First-principles data

crystal & symmetry & case & method & highest principal lattice thermal conductivity (LTC) at room temperature from an r2SCAN phonon BTE calculation [W/(m·K)] & average LTC at room temperature excluding isotope scattering, from r2SCAN Boltzmann transport calculations [W/(m·K)] & four-phonon scattering fraction for heat-carrying modes at room temperature from the Boltzmann transport equation with r2SCAN [%] & cutoff MFP giving half of the total lattice thermal conductivity at room temperature by the BTE with the r2SCAN meta-GGA [nm] & a-axis lattice thermal conductivity at room temperature (r2SCAN, phonon BTE) [W/(m·K)] & lattice contribution to the thermal conductivity along b at room temperature (Boltzmann transport, r2SCAN meta-GGA) [W/(m·K)] \\
\hline
gallium antimonate & Cmmm, #65 & temperature: 300 & r²SCAN & 44.78 & 33.51 & 4.2 & 60.3 & 19.28 & 35.17 \\